NaC₂O₂ in P2₁/c, No. 14 by r2SCAN with spin–orbit coupling -> spin splitting of the valence band 0.00 meV, k-linear spin-splitting coefficient of the valence band 0.00 eV Å, SOC-induced conduction-band spin splitting 0.00 meV, spin-splitting strength α in the conduction band 0.00 eV Å
PtKCsSe₂ in Imm2, No. 44 by r2SCAN+rVV10 shifted to the HSE06 gap -> long-wavelength refractive index 2.38, electronic dielectric constant 5.66, refractive index at 589 nm 2.58, optical anisotropy Δn in the long-wavelength limit 0.617, birefringence at a wavelength of 589 nm 0.832, direct absorption onset at α = 1 μm⁻¹ 2.69 eV
Bi₅Pd₃Ba₂ in Ibam, No. 72 by r2SCAN+rVV10 -> number of 5p electrons per barium atom in filled states 6.0, EF-referenced center of mass of the occupied Ba 5p partial DOS -14.09 eV, number of 4d electrons per palladium atom in filled states 9.4, EF-referenced center of mass of the occupied Pd 4d partial DOS -3.02 eV, number of 6s electrons per bismuth atom in filled states 1.8, EF-referenced center of mass of the occupied Bi 6s partial DOS -11.16 eV
Ba₃Si₂P₄ in C2/c, No. 15 by hybrid DFT (HSE06) -> calculated minimum direct energy gap 1.07 eV, calculated Eg^SOC 1.08 eV
Zn₆K₂O₇ in P4₂/mnm, No. 136 by DFT (r2SCAN) -> number of 3p electrons per potassium atom in filled states 6.0, VBM-referenced center of mass of the occupied K 3p partial DOS -12.81 eV, number of 3d electrons per zinc atom in filled states 9.9, VBM-referenced center of mass of the occupied Zn 3d partial DOS -5.19 eV, number of 2p electrons per oxygen atom in filled states 5.4, VBM-referenced center of mass of the occupied O 2p partial DOS -2.97 eV
NbTi₃Sb in P1̄, No. 2 by DFT (r2SCAN) -> calculated Eg^SOC 0.00 eV
Cs2RbNdF6 in P21/c by DFT (r2SCAN) -> electron band mass 0.50 m₀
PtTa in P4/mmm, No. 123 by DFT (r2SCAN) -> ratio of absorption cross-section to particle volume for a small sphere suspended in water at wavelengths of 400 to 700 nm 13 μm²/μm³, ratio of absorption cross-section to particle volume for a small sphere suspended in water at wavelengths of 700 to 1350 nm 4.8 μm²/μm³